Calculated properties

orthorhombic Li16Cu32GaGe3Si12 in Fmmm / DFT-r2SCAN / net spin moment: 0.00 μB/atom
Hf6Fe15Ga8 in Fm-3m / DFT-r2SCAN / calculated band gap: 0.00 eV